Calculated properties

## indium (In) (I4̄3m), magnesium on a lattice site (site 1 of 4), 1 out of 29
DFT (PBE) results
cell parameter a: 11.71 Å
average nearest-neighbor distance at the 16-coordinate dopant site: 3.625 Å
lattice volume change on a per-atom basis: -0.744 %

## La₂BrCl₅ (Pm)
DFT (PBEsol) results
relative permittivity εr (electronic contribution, averaged over directions): 4.051
n∞ (orientational average): 2.013

## Cd2Zn2SeS3 (Fmm2)
GLLB-SC results
average electron effective mass: 0.16 m_e

## α-molybdenum disilicide(001) surface (I4/mmm), d_slab = 15.6 Å
r2SCAN meta-GGA results
average DOS within approximately ±0.2 eV of the Fermi level: 0.182 states/eV per atom

## magnesium metasilicate (MgSiO₃) (C2/m), aluminum dopant on a magnesium site, 1 out of 6
DFT (PBE) results
ΔE_sub: 2.5 eV

## Ca₃Hf₃Al₂C₂ (P4̄m2), tungsten dopant on a hafnium site (12-fold site), 16.7% W doping
DFT (PBEsol) results
average DOS within approximately ±0.4 eV of the Fermi level: 0.472 states/eV per atom

## MgZn (P6₃/mmc), neutral zinc monovacancy, 36-site supercell, μ_Zn at the Zn-rich limit
MACE-MPA-0 (machine-learned potential) results
E_form: 0.5 eV

## yttrium hexaboride (YB₆) (Pm3̄m), neutral boron monovacancy, 28-atom supercell
DFT (PBEsol) results
average DOS within approximately ±0.4 eV of the Fermi level: 0.153 states/eV per atom

## YScAl₂O₆ (Imm2)
SevenNet-l3i5 (machine-learned potential) results
remark: doubtful: the cell and its end members may not have kept one structure
energy of mixing ΔE_mix (reference states: YAlO₃ and ScAlO₃, both in space group Imma): 12.65 meV/atom

## Sr2ScVO6 (I4/m), (100) surface, 8.3 Å film
DFT-LDA results
computed band gap: 1.6 eV

## Zn₄Te₃S (P4̄3m)
DFT (PBE) results
average volume per atom: 27 Å3/atom

## potassium hexafluoroplatinate(IV) (K₂PtF₆) (P3̄), neutral potassium monovacancy, 27-atom host supercell, chemical potentials taken from the elemental phases
SevenNet-l3i5 (machine-learned potential) results
E_form: 4.9 eV

## B-tantala (C2/c), neutral oxygen monovacancy (site 1 of 3), 28-atom supercell
r2SCAN meta-GGA results
average displacement of first-nearest-neighbor atoms away from the defect site: -0.152 Å
maximum atomic displacement in the host lattice: 0.213 Å

## SbSeI (Pnma), As substituting for Se, 1 in 8
optB88-vdW results
remark: doubtful: it includes the strain energy of another functional's geometry
ΔE_sub: 1.4 eV

## Sr₄MoWCr₂O₁₂ (I4/mmm)
DFT-LDA results
remark: not the ground state
net magnetic moment μ: 0.2 Bohr magnetons per atom

## Pt₂GeSi(010) surface (Pmc2₁), d_slab = 18.3 Å
DFT (PBE) results
work function: 4.6 eV